Simulation summary

r²SCAN run on Au2Pd3Mg3 in Pbam, #55, (001) face finished: surface energy per unit area = 1.28 J m⁻²
r²SCAN+rVV10 run on TcIn36Te17Se18 in P3m1, #156 (remark: the magnetic order is undecided) finished: magnetic moment per atom = 0.04 μB/atom
the study of a defect (r²SCAN, against HSE06's band edges) run on ordered BeSnAs0.5P1.5 in C2, #5, Ge-for-P substitution finished: formation energy of the defect with the Fermi level at mid-gap, under growth conditions that favour it = 1.10 eV, E_form (lowest-energy defect site, midgap EF, growth conditions favouring the defect) = 1.10 eV
r²SCAN run on LaPd2Al10 in Fmmm, interstitial H finished: binding energy of an extra hydrogen atom to the host lattice = -0.35 eV, volume change on inserting one H atom = 1.8 Å^3, H-induced change in net cell magnetic moment (one atom added) = 0.00 μ_B